We ran GFN1-xTB (tight binding) on B2NAs (P-4m2) (at 6 GPa) and found that its theoretical band gap is 2.08 eV.
We ran PBE0@PBE on rhombohedral AlBNP (R3m, rhombohedral) and found that its theoretical band gap is 2.14 eV.